First-principles data

compound, case, method, remark, result
GaN (P63mc) with F on 1.39% of the N sites (6.1×10²⁰ cm⁻³), "periodic array of neutral dopants, at the undoped r2SCAN lattice, lowest competing form, site symmetry m", DFT-r2SCAN, not checked against measurements, energy relative to the preferred form with site symmetry m 0.01 eV; mean nearest-neighbor distance of F 2.237 Å; shortest nearest-neighbor distance of F 1.890 Å; longest nearest-neighbor distance of F 2.601 Å; displacement of F from the lattice site 1.01 Å
MgZnO2 (Pmc21) with Ge on 3.12% of the Zn sites (6.6×10²⁰ cm⁻³), "ordered alloy, periodic array of neutral dopants, at the undoped r2SCAN lattice, second-lowest competing form, site symmetry m", DFT-r2SCAN, not checked against measurements, energy relative to the preferred form with site symmetry m 0.15 eV; mean nearest-neighbor distance of Ge 2.096 Å; shortest nearest-neighbor distance of Ge 2.009 Å; longest nearest-neighbor distance of Ge 2.175 Å; displacement of Ge from the lattice site 0.11 Å